Calculations on a substitutional palladium impurity at the iridium site in Cu3Au-type Ir3Ti (1 in 24) with r2SCAN+rVV10 (remark: doubtful: it includes the strain energy of another functional's geometry) yield an energy of substitution of 0.4 eV.
Calculations on a neutral magnesium antisite on the gallium site (14-fold site) in tetragonal intermetallic MgRu4FeGa2 (P4/mmm) (32-atom cell, from the pure elements) with r²SCAN (remark: not the ground state; doubtful: it includes the strain energy of another functional's geometry) yield an E_f of 1.4 eV.
With r²SCAN, we obtain for a film, in (10-10) orientation, of Y6GaAs2 (yttrium gallium arsenide) (about 14 Å thick (on the ordered crystal's own axes), with Sc for the outermost Y) a vacuum work function of 3.0 eV.
With rSCAN, we obtain for a neutral missing selenium atom in cubic ordered ScSe0.25S0.75 (Pm-3m) (32-atom cell, from the pure elements) (remark: doubtful: it includes the strain energy of another functional's geometry) an E_f of 3.4 eV.
With MACE-MPA-0 (machine-learned potential), we obtain for the (101) face of tetragonal intermetallic Hf5TaFe4 (P4/mmm) (9.2 Å film) a surface energy of 2.4 J/m2.
With TM, we obtain for cubic intermetallic PuGa2 (Fd-3m) an electronic DOS in a window of about ±0.4 eV centered on the Fermi energy of 1.396 states/eV per atom, a degree of spin polarisation around E_F of 69.42 % and a maximum spin magnetic moment on a single atom of 5.247 Bohr magnetons.
With AM05, we obtain for Te substituting for P (site 2 of 2) in Mg2Si2P3As (C2) (1 in 12) (remark: doubtful: it includes the strain energy of another functional's geometry) an energy of substitution of 1.3 eV.
Calculations on the (110) face of orthorhombic HgAg2GeS2Te2 (Fmm2) (15.0 Å film) with SevenNet-0 (machine-learned potential) yield a surface energy of 0.2 J/m2.
With DFT-LDA, we obtain for the (100) face of tetragonal HfRuNiSi2 (hafnium ruthenium nickel silicide) (I-4m2) (7.6 Å film) a vacuum work function of 4.8 eV.
Calculations on a neutral thallium antisite on the zirconium site in orthorhombic TlCdZrF7 (thallium cadmium zirconium fluoride) (Cmcm) (40-atom cell) with DD-RSH-CAM yield a theoretical largest energy gap near the Fermi level of 4.518 eV, a theoretical gap between the highest occupied and lowest unoccupied levels of 1.714 eV, a net μ_spin per cell of 1 Bohr magnetons and a maximum spin magnetic moment on a single atom of 0.271 Bohr magnetons.
Calculations on orthorhombic Ba2SrSnTe4 (barium strontium tin telluride) (Amm2) with PET-OMAD-S (machine-learned potential) yield a polycrystalline shear wave velocity of 1.727 km/s and a θ_D^el of 169.7 K.
Calculations on the (100) face of monoclinic BaCuCoF6 (barium copper cobalt fluoride) (C2) (5.6 Å film) with HSE yield a valence band maximum below the vacuum level of 6.9 eV.
Calculations on a neutral missing sulfur atom (4-fold site) in tetragonal V4PdS8 (vanadium palladium sulfide) (I-4m2) (26-atom cell) with r²SCAN yield an electronic DOS in a window of about ±0.4 eV centered on the Fermi energy of 0.478 states/eV per atom, a degree of spin polarisation around E_F of 49.94 %, a net μ_spin per cell of 10.19 Bohr magnetons and a maximum spin magnetic moment on a single atom of 1.524 Bohr magnetons.
With HSE12s, we obtain for Mn2FePtNi8 (Cm) (remark: doubtful: the run may have ended in a false, metastable or unconverged electronic or spin state) a net magnetic moment μ of 1.7 μ_B/atom.
Calculations on a neutral scandium antisite on the lanthanum site in hexagonal intermetallic LaScCu4 (P6/mmm) (24-atom cell) with r2SCAN+SOC yield an electronic DOS in a window of about ±0.4 eV centered on the Fermi energy of 0.688 states/eV per atom.
Calculations on a substitutional gadolinium impurity at the yttrium site in monoclinic Y2ScIn3Se6 (yttrium scandium indium selenide) (C2/m) (1 in 6) with HSE yield an energy of substitution of 0.2 eV.
With HSE, we obtain for the (110) face of tetragonal intermetallic Sc4ZrRu5 (P4/mmm) (9.0 Å film) (remark: doubtful: it includes the strain energy of another functional's geometry) a surface energy of 2.2 J/m2.
Calculations on a neutral H interstitial in Ir4Ga3Al (P4/mmm) (32-atom cell) with HSE03 yield an electronic DOS in a window of about ±0.4 eV centered on the Fermi energy of 0.224 states/eV per atom.
Calculations on a 2D form of tetragonal VTe4 (vanadium telluride) (P4/nbm) (1 layer) with r2SCAN+D3(BJ) yield a theoretical band gap of 0.0 eV.
Calculations on the (001) face of monoclinic intermetallic Au5Ag2 (C2/c) (7.5 Å film) with rev-vdW-DF2 yield an electronic DOS in a window of about ±0.2 eV centered on the Fermi energy of 0.312 states/eV per atom.
With SevenNet-0 (machine-learned potential), we obtain for La substituting for Th in K2SrThSe4 (P2/m) (1 in 4) an energy of substitution of 0.2 eV.
Calculations on orthorhombic TiHf2NbO8 (titanium hafnium niobium oxide) (Cmmm) with GGA-PBEsol yield a polycrystalline longitudinal sound velocity of 6.885 km/s, a polycrystalline shear wave velocity of 3.633 km/s and a θ_D^el of 531.2 K.
With HSE, we obtain for cubic Sr2TiSnO6 (strontium titanium tin oxide) (Fm-3m) a bulk modulus B_0 of 179 GPa.
Calculations on a neutral cobalt antisite on the niobium site (next to 5 Al, 7 Co and 4 Nb) in orthorhombic intermetallic NbCoAl (Amm2) (36-atom cell) with r²SCAN (remark: doubtful) yield an electronic DOS in a window of about ±0.4 eV centered on the Fermi energy of 0.788 states/eV per atom, a degree of spin polarisation around E_F of -19.13 %, a net μ_spin per cell of 10.45 Bohr magnetons and a maximum spin magnetic moment on a single atom of 1.693 Bohr magnetons.
With r2SCAN+rVV10, we obtain for a neutral missing tungsten atom in monoclinic tungsten tetrachloride (C2/m) (40-atom cell) an average outward movement of the atoms coordinating the defect site of 0.086 Å and a maximum host-atom displacement of 0.500 Å.
Calculations on La substituting for Y in YZn6Ga2 (P4/mmm) (1 in 4) with PET-OMAD-S (machine-learned potential) yield an energy of substitution of 0.0 eV.
With GGA-PBEsol, we obtain for a substitutional chlorine impurity at the selenium site in hexagonal Sc2Se (scandium selenide) (P63/mmc) (1 in 8) an electronic DOS in a window of about ±0.4 eV centered on the Fermi energy of 1.265 states/eV per atom.
With SG4, we obtain for tetragonal Cd3La4Ge (cadmium lanthanum germanide) (P4/mmm) an electronic DOS in a window of about ±0.4 eV centered on the Fermi energy of 0.978 states/eV per atom.
With mBEEF, we obtain for Li substituting for W in WAl5 (P6322) (1 in 8) an electronic DOS in a window of about ±0.4 eV centered on the Fermi energy of 0.231 states/eV per atom.
Calculations on the (11-20) surface of LaAuAsH (P3m1) (10.8 Å film) with sX-LDA yield an E_vac − E_CBM of 4.2 eV.
With r²SCAN, we obtain for tetragonal ordered Sn0.5Ge0.25Si0.25 (I-42d) a theoretical largest energy gap near the Fermi level of 0.306 eV and a theoretical gap between the highest occupied and lowest unoccupied levels of 0.306 eV.
Calculations on a neutral Mg vacancy in MgZrPdZn (F-43m) (32-atom cell, from the pure elements) with HSE (remark: doubtful: it includes the strain energy of another functional's geometry) yield an E_f of 2.6 eV.